DFT results

PbI₂, sheet | DFT-HSE06 | ionisation energy 7.00 eV
Zr2TiRh3 (space group Immm), neutral Rh interstitial, 36-atom cell, from the pure elements | DFT-PBEsol (remark: doubtful: two programs disagree under PBEsol) | formation enthalpy 2.91 eV
beta-Mn-type Mo₃Al₂C, chromium-on-molybdenum substitution (CrMo), 1 out of 12 | DFT-r2SCAN (remark: doubtful: it includes the strain energy of another functional's geometry) | substitutional energy 0.09 eV
ZnSnSiO₅ (space group Amm2), neutral zinc-on-tin antisite (ZnSn), 48-atom host supercell | DFT-HSE06 | calculated largest eigenvalue gap in the neighborhood of the Fermi level 1.596 eV | calculated gap between the highest occupied and lowest unoccupied levels 0.000 eV | net spin magnetic moment per cell 2 Bohr magnetons | largest single-site spin moment (m_max) 0.531 Bohr magnetons